First-principles data

[r²SCAN+U] Ba18NiHf8O36 (I4/mmm): shear modulus = 61 GPa, Young's modulus = 156 GPa
[HSE06] Ta4Si2Te5S3 (P1): calculated least direct gap = 0.50 eV